compound	space group	system	method	remark	result
NbMoPd	P4/nmm	+2% biaxial strain in the (001) plane, other dimensions held	DFT-PBEsol	-	density of states within about 0.2 eV of the Fermi level 0.712 states/eV per atom; energy relative to the unstrained cell 19.66 meV/atom; mean in-plane stress, positive in tension 9.501 GPa
Bi3SbSe3Te3	R3m, no. 160	-	r2SCAN+rVV10	-	volume 31.3 Å³/atom
ZrPtNi4	F-43m, no. 216	at 2.5 GPa	vdW-DF2	-	volume 13.8 Å³/atom
Mo3Sn	P4/mmm	-	DFT (r2SCAN)	-	energy of formation 0.29 eV/atom
LuCo2Ge2	I4/mmm, no. 139	+3% [001] uniaxial strain	DFT-PBEsol	-	lowest optical phonon at the zone centre (negative if imaginary) 101.3 cm⁻¹
ZnN6	P21/c	+1% biaxial strain in the (100) plane	rVV10	without LO-TO splitting	top optical phonon 2177 cm-1
LaLuSe3	Pnma	-	hybrid DFT (HSE06)	without LO-TO splitting	top optical phonon 206 cm-1
SrCaPb2O6	Pmc21	-	SevenNet-0 (machine-learned potential)	-	bulk modulus 102 GPa